{"formula": "LaSc2Si3", "sg": "P4/mmm", "xc": "HSE06 hybrid DFT", "E_form [eV per atom]": -0.53}
{"formula": "LuNbS₄", "sg": "P2/c, #13", "xc": "r2SCAN+SOC", "E_form [eV per atom]": -1.50}
{"formula": "ZrRuCu₂", "sg": "P4/mmm, #123", "xc": "AM05", "E_form [eV per atom]": -0.21}
{"formula": "CaSc₂Pt₃", "sg": "P4/mmm, #123", "xc": "SOGGA", "E_form [eV per atom]": -1.04}
{"formula": "Ga₄AlP₅", "sg": "I4̄m2, #119", "xc": "GGA-PBEsol", "E_form [eV per atom]": -0.44}
{"formula": "CdGa4Bi4S", "sg": "R3m", "xc": "DFT-LDA", "remark": "doubtful: it includes the strain energy of another functional's geometry", "E_form [eV per atom]": -0.06}
{"formula": "MgZn₃Si₂O₈", "sg": "Cm, #8", "xc": "r2SCAN meta-GGA", "E_form [eV per atom]": -2.23}
{"formula": "Pt₂FePd₅", "sg": "I4/mmm, #139", "xc": "r2SCAN meta-GGA", "E_form [eV per atom]": -0.12}
{"formula": "YAu₄In", "sg": "Cmmm, #65", "xc": "BLYP", "E_form [eV per atom]": -0.52}
{"formula": "In₃Al₂P₂As₃", "sg": "R3m, #160", "xc": "OFR2", "E_form [eV per atom]": -0.40}
{"formula": "Ag₂ZnGeTe₄", "sg": "I4̄2m, #121", "xc": "r2SCAN+SOC", "E_form [eV per atom]": -0.19}
{"formula": "Hf₃N₂", "sg": "R3m, #160", "xc": "r2SCAN meta-GGA", "E_form [eV per atom]": -1.50}
{"formula": "Cd₃ZnS₃Se", "sg": "P3m1, #156", "xc": "PET-OMAD-S+D3(BJ) (machine-learned potential)", "E_form [eV per atom]": -0.63}
{"formula": "AgMn₂GaTe₄", "sg": "I4̄2m, #121", "xc": "GGA-PBEsol", "E_form [eV per atom]": -0.09}
{"formula": "LaHfNi₂Ge₂", "sg": "P3̄m1, #164", "xc": "MACE-MPA-0 (machine-learned potential)", "E_form [eV per atom]": -0.78}
{"formula": "MoRh₂Al₃", "sg": "P4/mmm, #123", "xc": "r2SCAN meta-GGA", "E_form [eV per atom]": -0.78}
{"formula": "AgSbSe", "sg": "Pnma, #62", "xc": "r2SCAN meta-GGA", "E_form [eV per atom]": -0.13}
{"formula": "In3Al4As7", "sg": "R3m", "xc": "r2SCAN+rVV10+SOC", "E_form [eV per atom]": -0.48}
{"formula": "YNiAl2", "sg": "Cmcm", "xc": "GGA-PBEsol", "E_form [eV per atom]": -0.66}
{"formula": "Pd₃RuSi₈", "sg": "Pm3̄m, #221", "xc": "SevenNet-0 (machine-learned potential)", "E_form [eV per atom]": -0.34}
{"formula": "MoTa2W3", "sg": "Cmm2", "xc": "optPBE-vdW", "E_form [eV per atom]": -0.04}
{"formula": "VRuRhPt", "sg": "Pmmm, #47", "xc": "PET-OMat-S (machine-learned potential)", "E_form [eV per atom]": -0.37}
{"formula": "VCu3", "sg": "Pm-3m", "xc": "OFR2", "E_form [eV per atom]": 0.22}
{"formula": "BiSb₃O₆", "sg": "Pc, #7", "xc": "r2SCAN meta-GGA", "E_form [eV per atom]": -1.38}
{"formula": "BaMgInSn₂", "sg": "I4̄m2, #119", "xc": "DFT-LDA", "E_form [eV per atom]": -0.51}
{"formula": "FeGa₂O₄", "sg": "P3̄m1, #164", "xc": "rVV10", "E_form [eV per atom]": -1.65}
{"formula": "BaY₂Se₃", "sg": "P3̄m1, #164", "xc": "optB86b-vdW", "E_form [eV per atom]": -1.95}
{"formula": "Mg₆TeS₅", "sg": "P31m, #157", "xc": "PET-OMat-S (machine-learned potential)", "E_form [eV per atom]": -1.32}
{"formula": "PdNiSi2", "sg": "P4/mmm", "xc": "RPA@r2SCAN", "E_form [eV per atom]": -0.15}
{"formula": "LaAl₂Sb", "sg": "P4/mmm, #123", "xc": "MACE-MPA-0 (machine-learned potential)", "E_form [eV per atom]": -0.44}
{"formula": "Ga₂TeS", "sg": "C2/m, #12", "xc": "PBEsol+D3(BJ)", "remark": "doubtful: it includes the strain energy of another functional's geometry", "E_form [eV per atom]": -0.44}
{"formula": "Mg₃YPd₄", "sg": "P4/mmm, #123", "xc": "OFR2", "E_form [eV per atom]": -0.71}